Simulation summary

Task: estimate the phonons at Γ and the response to a field (r²SCAN) result for Cu₂ZnSiTe₂Se₂ (C2, no. 5).
Answer: AMSET input static dielectric constant ε0 11.9 and polar phonon effective energy ħω_eff 26 meV

Task: estimate the phonons at Γ and the response to a field (r²SCAN) result for AgZn₂InTe₄ (I4̄, no. 82) (temperature: 900, bands: hse06, carriers: electrons, doping: 19).
Answer: AMSET input static dielectric constant ε0 11.5 and polar phonon effective energy ħω_eff 22 meV

Task: estimate the phonons at Γ and the response to a field (r²SCAN) result for PbZrO4 (P2/c) (temperature: 900, bands: hse06, carriers: electrons, doping: 19).
Answer: AMSET input static dielectric constant ε0 22.1 and polar phonon effective energy ħω_eff 68 meV

Task: estimate the phonons at Γ and the response to a field (r²SCAN) result for Mg₃SeS₂ (Cc, no. 9).
Answer: AMSET input static dielectric constant ε0 6.4 and polar phonon effective energy ħω_eff 49 meV

Task: estimate the phonons at Γ and the response to a field (r²SCAN+rVV10) result for Be₅Te₃Se₂ (I4̄m2, no. 119).
Answer: AMSET input static dielectric constant ε0 8.1 and polar phonon effective energy ħω_eff 63 meV

Task: estimate the phonons at Γ and the response to a field (r²SCAN+rVV10) result for GeBr₂F₂ (C2/c, no. 15).
Answer: AMSET input static dielectric constant ε0 3.5 and polar phonon effective energy ħω_eff 34 meV

Task: estimate the phonons at Γ and the response to a field (r²SCAN+rVV10) result for MgZn₂Se₃ (Cmc2₁, no. 36) (temperature: 600, bands: hse06, carriers: electrons, doping: 19).
Answer: AMSET input static dielectric constant ε0 8.2 and polar phonon effective energy ħω_eff 34 meV

Q: What does phonons at Γ and the response to a field (r²SCAN+rVV10) give for BiSbTe3 (R3m)?
A: The AMSET input static dielectric constant ε0 is 104.4 and the polar phonon effective energy ħω_eff is 17 meV.

Q: What does phonons at Γ and the response to a field (r²SCAN+rVV10) give for BiSiTe3 (P-31m)?
A: The AMSET input static dielectric constant ε0 is 25.9 and the polar phonon effective energy ħω_eff is 15 meV.

Q: What does phonons at Γ and the response to a field (r²SCAN+rVV10) give for AlSe (P6₃/mmc, no. 194) (temperature: 600, bands: hse06, carriers: holes, doping: 19)?
A: The AMSET input static dielectric constant ε0 is 7.6 and the polar phonon effective energy ħω_eff is 43 meV.

Task: estimate the phonons at Γ and the response to a field (r²SCAN) result for K2ZnO2 (Ibam).
Answer: AMSET input static dielectric constant ε0 11.8 and polar phonon effective energy ħω_eff 42 meV

Q: What does phonons at Γ and the response to a field (r²SCAN+rVV10) give for SrLa2Se4 (I-42d)?
A: The AMSET input static dielectric constant ε0 is 18.7 and the polar phonon effective energy ħω_eff is 24 meV.

Q: What does phonons at Γ and the response to a field (r²SCAN) give for Ag₂BeGeSe₄ (I4̄, no. 82)?
A: The AMSET input static dielectric constant ε0 is 10.7 and the polar phonon effective energy ħω_eff is 22 meV.

Task: estimate the phonons at Γ and the response to a field (r²SCAN+rVV10) result for AlS (P6₃/mmc, no. 194) (temperature: 300, carriers: holes, doping: 19).
Answer: AMSET input static dielectric constant ε0 7.2 and polar phonon effective energy ħω_eff 55 meV

Task: estimate the phonons at Γ and the response to a field (r²SCAN+rVV10) result for Y₇Cu₃Te₁₂ (P1, no. 1).
Answer: AMSET input static dielectric constant ε0 17.0 and polar phonon effective energy ħω_eff 22 meV

Task: estimate the phonons at Γ and the response to a field (r²SCAN) result for tetragonal Cu₂S.
Answer: AMSET input static dielectric constant ε0 14.3 and polar phonon effective energy ħω_eff 26 meV